DFT results

## TlSe-type TlInS2 in I4/mcm
Slack's formula on r2SCAN's elastic constants results
lattice thermal conductivity at room temperature from the Slack model: 0.9 W/mK

## SrV2O6 in C2/m
Slack's formula on r2SCAN+rVV10's elastic constants results
lattice thermal conductivity at room temperature from the Slack model: 1.4 W/mK